DFT results

At the r2SCAN level, the (11-20) face of Ni-Ag-Cu compound NiAgCu5 (space group R3m, No. 160) (3.9 Å thin film) (remark: doubtful) shows an average DOS within approximately ±0.2 eV of the Fermi level of 0.373 states/eV per atom and a spin polarization near the Fermi level of -29.71 %.

According to HSE06, the (101) face of Mn-Rh-In compound MnRh5In4 (space group P4/mmm, No. 123) (9.3 Å thin film) has an average DOS within approximately ±0.2 eV of the Fermi level of 0.247 states/eV per atom, a spin polarization near the Fermi level of 3.01 % and a largest single-site spin moment (m_max) of 4.313 μ_B.

According to BEEF-vdW, the (10-10) face of Y-Ni-In-Ga compound Y3NiIn2Ga3 (space group P-62m, No. 189) (6.1 Å thin film) has an average DOS within approximately ±0.2 eV of the Fermi level of 0.882 states/eV per atom.

At the PBEsol level, Hf4SiP(101) surface (space group P4/mcc, No. 124) (4.0 Å thin film) shows an average DOS within approximately ±0.2 eV of the Fermi level of 0.808 states/eV per atom.

According to r2SCAN+SOC, the (110) surface of Sc5PdGa4 (space group P4/mmm) (9.4 Å film) has an average DOS within approximately ±0.2 eV of the Fermi level of 0.743 states/eV per atom.

According to MVS, the Mg-Au-Zn-Al compound MgAu2ZnAl (space group P3m1, No. 156) has an average DOS within approximately ±0.2 eV of the Fermi level of 0.248 states/eV per atom.

At the PBEsol level, the (101) face of Zr-Cr-Al compound ZrCr2Al4 (space group I4/mmm, No. 139) (11.8 Å thin film) shows an average DOS within approximately ±0.2 eV of the Fermi level of 0.697 states/eV per atom.

According to LDA (VWN), a (001) film of TaRh (about 11 Å thick ({0001} on the underlying hexagonal axes)) has an average DOS within approximately ±0.2 eV of the Fermi level of 0.870 states/eV per atom.